First-principles data

Hf2Se3Te (Cm)
functional: PBE+D3(BJ)
remark: doubtful
density of states N(E) averaged over approximately E_F ± 0.2 eV: 0.109 states/eV per atom

(110)-oriented W3NbTa surface (I4mm), 4.6 Å thick
functional: DFT-PBEsol
density of states N(E) averaged over approximately E_F ± 0.2 eV: 1.383 states/eV per atom

(111)-oriented delta-titanium hydride surface, 10.2 Å thick
functional: DFT-PBE
density of states N(E) averaged over approximately E_F ± 0.2 eV: 0.749 states/eV per atom

LaNiBN (P4/nmm), (100) surface, 7.4 Å film
functional: DFT-PBE
density of states N(E) averaged over approximately E_F ± 0.2 eV: 0.450 states/eV per atom

1T-titanium diselenide, freestanding sheet, 3 monolayers
functional: DFT-PBE
density of states N(E) averaged over approximately E_F ± 0.2 eV: 0.290 states/eV per atom

(100)-oriented Cu2As surface (P4/nmm), 9.4 Å thick
functional: LDA+SOC
density of states N(E) averaged over approximately E_F ± 0.2 eV: 0.306 states/eV per atom

(010)-oriented Cu2NiPt surface (Cm), 7.9 Å thick
functional: BLYP
density of states N(E) averaged over approximately E_F ± 0.2 eV: 0.910 states/eV per atom
largest atomic spin magnetic moment: 0.634 μB

MoYSe3 (P3m1), freestanding sheet, 1L
functional: PBE+D3(BJ)
density of states N(E) averaged over approximately E_F ± 0.2 eV: 0.459 states/eV per atom
spin polarization near E_F: 9.07 %
largest atomic spin magnetic moment: 0.964 μB

(110)-oriented AlGaCoRu surface (P4mm), 8.4 Å thick
functional: RPBE
density of states N(E) averaged over approximately E_F ± 0.2 eV: 1.005 states/eV per atom

NaMnH4 (Cmmm)
functional: DFT-PBEsol
density of states N(E) averaged over approximately E_F ± 0.2 eV: 0.201 states/eV per atom
spin polarization near E_F: -68.35 %
largest atomic spin magnetic moment: 2.732 μB

vanadium diselenide (P-3m1), freestanding sheet, 4 monolayers
functional: DFT-r2SCAN
density of states N(E) averaged over approximately E_F ± 0.2 eV: 0.430 states/eV per atom
spin polarization near E_F: 46.86 %
largest atomic spin magnetic moment: 1.195 μB

(100)-oriented Al4Ba surface (I4/mmm), 4.6 Å thick
functional: DFT-PBE
remark: doubtful
density of states N(E) averaged over approximately E_F ± 0.2 eV: 0.727 states/eV per atom

Al2CuPt (P21)
functional: AM05
density of states N(E) averaged over approximately E_F ± 0.2 eV: 0.255 states/eV per atom

LaFe2P2, (101) film, about 7 Å thick (on the ordered crystal's own axes), with Bi for the outermost P
functional: DFT-PBE
density of states N(E) averaged over approximately E_F ± 0.2 eV: 0.633 states/eV per atom
spin polarization near E_F: -35.02 %
largest atomic spin magnetic moment: 1.919 μB

PtCu6 (C2/m), (100) surface, 4.3 Å film
functional: DFT-r2SCAN
density of states N(E) averaged over approximately E_F ± 0.2 eV: 0.358 states/eV per atom

WNbS2Se2 (Cm), freestanding sheet, 2 monolayers
functional: optB88-vdW
density of states N(E) averaged over approximately E_F ± 0.2 eV: 0.525 states/eV per atom

hexagonal GaTe (P63/mmc)
functional: PBEsol+D3(BJ)
remark: doubtful
density of states N(E) averaged over approximately E_F ± 0.2 eV: 0.019 states/eV per atom

WC-type niobium nitride
functional: DFT-PBEsol
density of states N(E) averaged over approximately E_F ± 0.2 eV: 0.118 states/eV per atom

WMoSi4 (C2/m), (100) surface, 12.2 Å film
functional: DFT-PBEsol
density of states N(E) averaged over approximately E_F ± 0.2 eV: 0.457 states/eV per atom

(010)-oriented CdPt2CaSr surface (Imm2), 11.7 Å thick
functional: DFT-PBEsol
density of states N(E) averaged over approximately E_F ± 0.2 eV: 0.426 states/eV per atom

ReWS3Te (P21/m), freestanding sheet, 3 monolayers
functional: DFT-r2SCAN
density of states N(E) averaged over approximately E_F ± 0.2 eV: 0.393 states/eV per atom

(001)-oriented IrTiSi2 surface (P21/m), 12.0 Å thick
functional: DFT-PBEsol
density of states N(E) averaged over approximately E_F ± 0.2 eV: 0.572 states/eV per atom

fcc scandium
functional: DFT-PBEsol
density of states N(E) averaged over approximately E_F ± 0.2 eV: 2.029 states/eV per atom
average Fermi velocity: 2.584 10⁵ m/s

(001)-oriented CrB-type nickel monoboride surface, 7.4 Å thick
functional: DFT-r2SCAN
density of states N(E) averaged over approximately E_F ± 0.2 eV: 0.301 states/eV per atom